DFT results

Formula & Symmetry & Case & Theory & Remark & Orientationally averaged electronic relative permittivity εr,∞ & Static refractive index n(0) averaged over directions \\
\hline
Ga3AlAs3Sb & Amm2 & - & AK13 & doubtful & 10.16 & 3.188 \\
Al3Ga5Si4O20 & P1 & - & PBEsol & doubtful: the cell isn't fully relaxed & 3.109 & 1.763 \\
gallium aluminum phosphide (GaAlP2) & C2/m & at p = 2 GPa & r2SCAN & doubtful & 10.27 & 3.205 \\
Mg2Cd3S2Te3 & Imm2 & - & r²SCAN+D3(BJ)-ATM & - & 5.793 & 2.407 \\
CsTiO6Cl & P312 & - & LDA & - & 4.029 & 2.007 \\
ZnCd4SSe4 & Imm2 & - & PBEsol & doubtful & 7.714 & 2.777 \\
Cs2CaI3Cl & Immm & - & LDA & - & 3.116 & 1.765 \\
BaSrPb4Te6 & C2/m & -2.4% uniaxial strain along [010] & r2SCAN & - & 12.84 & 3.583 \\